AlN, W atom occupying an Al lattice site (W_Al), charge 0, spin 3/2, about Cs symmetry, nucleus: Al with 4 N at 1.88 to 1.90 Å, 3.2 Å from the atom with the most spin / r2SCAN on HSE06 geometries (remark: the ground state is unsure) / quadrupole coupling eQVzz/h of ²⁷Al: -0.90 MHz / net spin on the atom (in its Voronoi cell): 0.010 electrons
α-Al2O3 (R-3c), vacancy–Hf defect pair (V_O–Hf_Al), charge 0, spin 1/2, about C1 symmetry, nucleus: Al with 5 O at 1.81 to 2.02 Å, 2.69 Å from the atom with the most spin / PBEsol on HSE06 geometries / quadrupole coupling eQVzz/h of ²⁷Al: -7.54 MHz / net spin on the atom (in its Voronoi cell): 0.139 electrons